DFT results

* monoclinic (P21/c) ZrO2 with Mg on 6.25% of the cation sites and compensating vacancies on 3.12% of the O sites, stress-free, one quasi-random Zr30Mg2O62 cell: HSE06 on r2SCAN+rVV10 geometries (remark: not checked against measurements) shift of the highest occupied level from its position in the polar Pca2_1 phase, using anion alignment -0.11 eV, conduction band minimum relative to that of the polar Pca21 phase (aligned at the anions) -0.20 eV
* Te-doped t-ZrO2 (P42/nmc, 12.5% Te on cation sites), fully relaxed, single Zr28Te4O64 SQS: HSE06 on r2SCAN+rVV10 geometries (remark: not checked against measurements) shift of the highest occupied level from its position in the polar Pca2_1 phase, using anion alignment -0.16 eV, conduction band minimum relative to that of the polar Pca21 phase (aligned at the anions) -0.01 eV
* charge-compensated Sm-doped tetragonal Hf0.5Zr0.5O2 (P42/nmc) with Sm on 18.8% of cation sites and vacancies on 4.69% of O sites, fully relaxed, single Hf13Zr13Sm6O61 SQS: HSE06 on r2SCAN+rVV10 geometries (remark: not checked against measurements; the polar phase is strongly distorted; a more distorted form of the stress-free polar phase is lower; the tetragonal cell is distorted, and is tetragonal only on average; nearer to cubic than to tetragonal; 4f levels left out) shift of the highest occupied level from its position in the polar Pca2_1 phase, using anion alignment 0.15 eV, conduction band minimum relative to that of the polar Pca21 phase (aligned at the anions) 0.15 eV
* charge-compensated Y-doped tetragonal HfO2 (P42/nmc) with Y on 6.25% of cation sites and vacancies on 1.56% of O sites, fully relaxed, single Hf30Y2O63 SQS: HSE06 on r2SCAN+rVV10 geometries (remark: not checked against measurements) shift of the highest occupied level from its position in the polar Pca2_1 phase, using anion alignment -0.11 eV, conduction band minimum relative to that of the polar Pca21 phase (aligned at the anions) 1.05 eV